Computed values

Within HSE06 hybrid DFT, P replacing Hf (P(Hf)) in baddeleyite-type HfO2 (μ_tot(q = 0) = 1 μB, μ_tot(q = -1) = 0 μB) (remark: one charge is never the lowest (negative U); the host also self-traps holes; such energies were too low in their lab check) is found to have a vertical emission energy if radiative (hole capture at charge -1) of 1.42 eV and a vertical photoionization energy (hole release from charge 0) of 4.03 eV. N on Si's site in β-Si3N4 [P63/m] (net spin 0 μB at charge +1 and 1 μB at charge 0) was studied in HISS (remark: a lower electronic state was found; such values missed their lab check), where its vertical emission energy if radiative (electron capture at charge +1) equals 2.02 eV, its vertical photoionization energy (electron release from charge 0) equals 6.46 eV, its vertical emission energy if radiative (hole capture at charge 0) equals 0.16 eV and its vertical photoionization energy (hole release from charge +1) equals 4.61 eV. Ge replacing N (Ge(N)) in GaN (μ_tot(q = +3) = 2 μB, μ_tot(q = +2) = 3 μB) was studied in HSE06 hybrid DFT (remark: one charge is never the lowest (negative U); the same atoms are lower as another defect; the spin is unsure; a lower electronic state was found; such energies were too low in their lab check), where its vertical emission energy if radiative (electron capture at charge +3) equals 0.57 eV and its vertical photoionization energy (hole release from charge +3) equals 2.64 eV. The In-vacancy pair (In(Si)–V(Si)) in Si (μ_tot(q = 0) = 1 μB, μ_tot(q = -1) = 2 μB) was studied in HSE06 hybrid DFT (remark: it has rearranged away from the named sites; the spin is unsure; such energies were too low in their lab check), where its vertical emission energy if radiative (electron capture at charge 0) equals 0.51 eV, its vertical photoionization energy (electron release from charge -1) equals 0.58 eV, its vertical emission energy if radiative (hole capture at charge -1) equals 0.56 eV and its vertical photoionization energy (hole release from charge 0) equals 0.63 eV. N in an interstitial position (N(i)) in quartz (O2Si) [P3221] (μ_tot(q = +1) = 0 μB, μ_tot(q = 0) = 1 μB) was studied in r2SCAN meta-GGA (remark: such energies were too low in their lab check), where its vertical emission energy if radiative (electron capture at charge +1) equals 3.69 eV, its vertical photoionization energy (electron release from charge 0) equals 6.46 eV, its vertical emission energy if radiative (hole capture at charge 0) equals 0.15 eV and its vertical photoionization energy (hole release from charge +1) equals 2.92 eV. Within HISS, the vacancy-vacancy pair (V(C)–V(C)) in 4H-CSi [P63mc] (C_k–C_k site pair, M(q = +1) = 1 μ_B, M(q = 0) = 0 μ_B) (remark: such values missed their lab check) is found to have a vertical emission energy if radiative (electron capture at charge +1) of 1.07 eV, a vertical photoionization energy (electron release from charge 0) of 2.20 eV, a vertical emission energy if radiative (hole capture at charge 0) of 1.48 eV and a vertical photoionization energy (hole release from charge +1) of 2.61 eV.